## MnNi4Al3 (Im-3m, No. 229)
r2SCAN results
compression modulus: 170 GPa

## Cu3In (Pmmn, No. 59)
r2SCAN+rVV10 results
formation energy per atom: -0.01 eV per atom

## W(TeO3)3 (P6_3, No. 173)
r2SCAN+rVV10 results
volumetric mass density: 6.58 g/cm3
energy relative to the most stable decomposition products: 57 meV per atom
energy of cohesion: 4.62 eV per atom

## Heusler Co2MnGe
r2SCAN results
largest atom-resolved magnetic moment: 3.17 Bohr magnetons
volume magnetization μ0M: 1.27 T
abs(P(EF)): 80 %
FM stabilisation energy against the most favourable competing order: 150 meV per magnetic atom
experiment: ordered moment 3.61 μB (for Mn, spin moment, neutron scattering), saturation magnetisation 1.307 T (bulk)

## LaNiBC (P4/nmm, No. 129)
r2SCAN results
formation energy per atom: -0.40 eV per atom

## Ni2O3 (C2/m, No. 12)
r2SCAN+U results
magnetization M: 0.00 μB/atom

## Be2SiO4 (I-42d, No. 122)
r2SCAN, Reuss's bound at 300 K results
bulk modulus in the Reuss approximation at T = 300 K from the r2SCAN meta-GGA: 197.0 GPa
experiment: Be2SiO4 (phenakite, R-3): bulk modulus 208.6 GPa (298 K)

## Cs2CdGeI6 (Fm-3m, No. 225)
r2SCAN results
magnetization M: 0.00 μB/atom

## Ti2NbB6 (C2/m, No. 12)
r2SCAN results
V/N: 8.8 Å³/atom

## La5Si3O13 (P63/m)
HSE06 results
calculated direct gap Eg^dir: 0.84 eV

## CuPdO2 (Pmmm)
r2SCAN+U results
V/N: 11.7 Å³/atom

## LaSeS(100) surface (P4bm, No. 100)
r2SCAN results
surface energy per unit area: 0.68 J/m^2

## Ba2SrTeO6 (C2/m, No. 12)
HSE06 results
calculated direct gap Eg^dir: 5.48 eV
calculated electronic band gap Eg with SOC included: 5.36 eV
volumetric mass density: 6.15 g/cm3
energy relative to the most stable decomposition products: -42 meV per atom

## Sr3TlGa4Al3Ge16 (P-43n, No. 218)
r2SCAN results
magnetization M: 0.00 μB/atom

## MgPdSn (F-43m, No. 216)
r2SCAN results
difference in %R between polarizations (λ = 633 nm): 0 points

## SrNi2As (R-3m, No. 166)
PBEsol results
V/N: 18.3 Å³/atom